Task: estimate the PBEsol result for Sc2TeSe [P-6m2] (under uniaxial strain of +1.5% in the [0001] direction).
Answer: density of electronic states g(E) within roughly 0.2 eV on either side of the Fermi level 0.753 states/eV per atom, ⟨vF⟩ 3.008 10⁵ m/s, direction-averaged Drude plasma frequency 3.063 eV, free-carrier plasma energy in the ab plane 2.943 eV, ħω_p,c 3.290 eV and direction-averaged ρλ 19.02 10⁻¹⁶ Ω m²

Task: estimate the r2SCAN+D3(BJ) result for Zr2PtS4Se2 [P3m1] (remark: doubtful).
Answer: lowest optical-branch frequency at the BZ center (negative for an imaginary mode) 23.85 cm-1

Task: estimate the WC result for HfCu3S4 [P-43m] (remark: doubtful: the average over energy may be far from the value at the Fermi level itself, and can even change the other way).
Answer: density of electronic states g(E) within roughly 0.2 eV on either side of the Fermi level 1.012 states/eV per atom

Q: What does PET-OMat-S (machine-learned potential) give for La2PtPdP2 [P-6m2]?
A: The lowest optical-branch frequency at the BZ center (negative for an imaginary mode) is 61.35 cm-1.

Q: What does r2SCAN give for Pd6CuAg2Zn3 [P-1]?
A: The E_f is -0.26 eV atom⁻¹.

Q: What does HSE06 give for RbNa2Sc3Te6 [Cm]?
A: The volume per atom is 31.3 Å³ per atom.

Q: What does v2-sregTM give for Li6InSn [P-6m2] (on the lattice of Mg6InSn)?
A: The density of electronic states g(E) within roughly 0.2 eV on either side of the Fermi level is 0.463 states/eV per atom.

Task: estimate the r2SCAN result for Rb2TaSI5 [I4mm] (in the Rb2TaSBr5 lattice).
Answer: lowest optical-branch frequency at the BZ center (negative for an imaginary mode) -32.32 cm-1

Q: What does HSE06 give for SrCaTi2N4 [P4mm]?
A: The E_f is -1.48 eV atom⁻¹.

Q: What does GW (G₀W₀@r2SCAN) give for MgZnCd2Te4 [Cm] (+3% isotropic strain within the (010) plane)?
A: The calculated smallest valence-to-conduction band gap at the same k-point is 1.883 eV.

Task: estimate the BEEF-vdW result for TaBS [R-3m].
Answer: volume per atom 14.7 Å³ per atom

Q: What does LDA give for TiTa2V3N6 [P3m1] (remark: doubtful: it includes the strain energy of another functional's geometry)?
A: The E_f is -1.57 eV atom⁻¹.